First-principles data

| compound | case | method | remark | Bader charge of Rh (ground state) [e] | Bader charge of Rh (with the core hole, counting its charge) [e] |
|---|---|---|---|---|---|
| bare Rh(111) | surface Rh atom (bonded to 9 Rh, and to P of the adsorbate; 0.2 Å above the adsorbate-free surface's top heavy atom) beside intact adsorbed PH3, coverage 1.01 per nm² | r²SCAN on r²SCAN+rVV10 geometries | at best metastable, as a reacted form is lower | -0.15 | -0.25 |